First-principles data

Compound  System  Method  Remark  Result
gas-phase abstraction Pt(MeCp)(CH3)3 + NH2 → Pt(MeCp)(CH2)(CH3)2 + NH3  -  ωB97M-V//ωB97X-D3(BJ)  this method missed its lab check on transition metals' reaction enthalpies  enthalpy change from reactants to products at 298 K -29.8 kJ mol⁻¹; ΔG_r at 1 bar and 100 °C -31.0 kJ mol⁻¹; ΔG_r at 1 bar and 200 °C -31.6 kJ mol⁻¹; ΔG_r at 1 bar and 300 °C -32.4 kJ mol⁻¹; ΔG_r at 1 bar and 400 °C -33.3 kJ mol⁻¹
the gas-phase reaction Si(CH3)3(N(CH3)2) + cyclo[OSiH2OSiH2] → Si(CH3)3(OSiH2OSiH2N(CH3)2)  second reactant: a molecular model of a siloxane ring of two Si; surface modeled: silica  PW6B95-D3(BJ)//ωB97X-D3(BJ)  not checked against measurements  enthalpy change from reactants to products at 298 K -159.2 kJ mol⁻¹
gas-phase formation of Rh(CH2CHCH2)2(C2H5) and Al(CH2CHCH2)(C2H5)2 from Rh(CH2CHCH2)3 and Al(C2H5)3 via ligand exchange  -  PBE0-D3(BJ)//ωB97X-D3(BJ)  not checked against measurements  enthalpy change from reactants to products at 298 K 37.8 kJ mol⁻¹
gas-phase reaction WCl5 + Si(OH)(OSiH3)3 → W(OSi(OSiH3)3)Cl4 + HCl  second reactant: a molecular model of a lone silanol; surface modeled: silica  r2SCAN-D4//ωB97X-D3(BJ)  not checked against measurements; strong spin-orbit coupling is left out  enthalpy change from reactants to products at 298 K -43.5 kJ mol⁻¹
gas-phase reaction Al(CH3)2Cp → Al(CH3) + cyclo[CH(CH3)CHCHCHCH]  -  r2SCAN-D4//PBE0-D3(BJ)  not checked against measurements  molar enthalpy of reaction at 298 K 256.9 kJ mol⁻¹
gas-phase oxidative addition of HI to Rh(acac) to give RhH(acac)I  acac: acetylacetonate  ωB97M-V//ωB97X-D3(BJ)  this method missed its lab check on transition metals' reaction enthalpies; a ground state's spin is unsure  enthalpy change from reactants to products at 298 K -174.1 kJ mol⁻¹; ΔG_r at 1 bar and 100 °C -115.2 kJ mol⁻¹; ΔG_r at 1 bar and 200 °C -98.8 kJ mol⁻¹; ΔG_r at 1 bar and 300 °C -82.5 kJ mol⁻¹; ΔG_r at 1 bar and 400 °C -66.1 kJ mol⁻¹
gas-phase reaction Al(N(CH3)2)2(EtCp) → Al(N(CH3)2)(EtCp) + N(CH3)2  -  r2SCAN+rVV10//PBE0-D3(BJ)  not checked against measurements  molar enthalpy of reaction at 298 K 325.2 kJ mol⁻¹
gas-phase reaction Si(CH3)3(N(C(CH3)(NCH3))(CH3)) → Si(CH3)(N(C(CH3)(NCH3))(CH3)) + C2H6  -  r2SCAN-D4//PBE0-D3(BJ)  not checked against measurements  molar enthalpy of reaction at 298 K 166.2 kJ mol⁻¹
formation of W(SiH3O)2Cl2 from WO2Cl2 and Si2H6 via gas-phase addition  -  r2SCAN-D4//ωB97X-D3(BJ)  not checked against measurements; strong spin-orbit coupling is left out  enthalpy change from reactants to products at 298 K -39.3 kJ mol⁻¹
gas-phase reaction CH3CH(OH)CH2NCH2 → CH3CHCHNCH2 + H2O  -  rev-vdW-DF2//PBE0-D3(BJ)  not checked against measurements  molar enthalpy of reaction at 298 K 33.3 kJ mol⁻¹
gas-phase formation of Zr(C2H5)F3 and Al(C2H5)2F from ZrF4 and Al(C2H5)3 via ligand exchange  -  r2SCAN-D4//ωB97X-D3(BJ)  not checked against measurements  enthalpy change from reactants to products at 298 K 15.9 kJ mol⁻¹
the gas-phase reaction TaH5 + H2O → TaH4(OH) + H2  -  ωB97M(2)//PBE0-D3(BJ)  not checked against measurements  reaction enthalpy change, ΔH_rxn (298 K) -201.9 kJ mol⁻¹